Simulation summary

compound  space group  functional  result
CaPbO3  Pnma  an optimally tuned hybrid (PBE-based, with a spin-orbit correction)  min. direct gap minus E$_{g}$ (optimally tuned hybrid DFT) 0.00 eV
orthorhombic ZnSnN$_{2}$  Pna2$_{1}$  an optimally tuned hybrid (PBE-based, with a spin-orbit correction)  min. direct gap minus E$_{g}$ (optimally tuned hybrid DFT) 0.00 eV
LiLuScTaO6  Pc  an optimally tuned hybrid (PBE-based, with a spin-orbit correction)  min. direct gap minus E$_{g}$ (optimally tuned hybrid DFT) 0.00 eV
zircon-type YAsO$_{4}$  I4$_{1}$/amd  an optimally tuned hybrid (PBE-based, with a spin-orbit correction)  min. direct gap minus E$_{g}$ (optimally tuned hybrid DFT) 0.00 eV
chalcopyrite CuGaSe2  I-42d  an optimally tuned hybrid (PBE-based, with a spin-orbit correction)  min. direct gap minus E$_{g}$ (optimally tuned hybrid DFT) 0.00 eV
LiLu$_{2}$TaO$_{6}$  Pmn2$_{1}$  an optimally tuned hybrid (PBE-based, with a spin-orbit correction)  min. direct gap minus E$_{g}$ (optimally tuned hybrid DFT) 0.00 eV
Lu$_{2}$MgSnO$_{6}$  P2$_{1}$/c  an optimally tuned hybrid (PBE-based, with a spin-orbit correction)  min. direct gap minus E$_{g}$ (optimally tuned hybrid DFT) 0.00 eV
CaLa$_{2}$Te$_{4}$  I$\bar{4}$2d  an optimally tuned hybrid (PBE-based, with a spin-orbit correction)  min. direct gap minus E$_{g}$ (optimally tuned hybrid DFT) 0.00 eV
ZnInAsTe  R3m  an optimally tuned hybrid (PBE-based, with a spin-orbit correction)  min. direct gap minus E$_{g}$ (optimally tuned hybrid DFT) 0.00 eV
CaF$_{2}$  P$\bar{6}$2m  an optimally tuned hybrid (PBE-based)  min. direct gap minus E$_{g}$ (optimally tuned hybrid DFT) 0.00 eV; tuned percentage of short-range HF exchange 43.9 %; spread of the Wannier function used for tuning 0.63 Å²
YRhW$_{3}$O$_{12}$  R$\bar{3}$  an optimally tuned hybrid (PBE-based, with a spin-orbit correction)  min. direct gap minus E$_{g}$ (optimally tuned hybrid DFT) 0.02 eV
BaYAuSe$_{3}$  Cmcm  an optimally tuned hybrid (PBE-based, with a spin-orbit correction)  min. direct gap minus E$_{g}$ (optimally tuned hybrid DFT) 0.26 eV